First-principles data

Formula, Case, Functional, Remark, "Log10 of the equilibrium fractional coverage by the intact molecule, ignoring reactions (250 °C)"
amorphous SiO2 with 4.1 OH per 100 Å² of surface, "tris(acetylacetonato)ruthenium adsorbed on a full inhibitor layer of acetic acid (bound by AcOH + OH* → C2H3O2* + H2O; 3.4 per nm²), less one molecule per cell,, A = 1.45 nm², P = 10 Pa", transition-state theory on r2SCAN+rVV10, not checked against measurements; crowded by its periodic images; one patch of a glass that a learned potential made; the slab has a lower form; with estimated vibrations, -4.6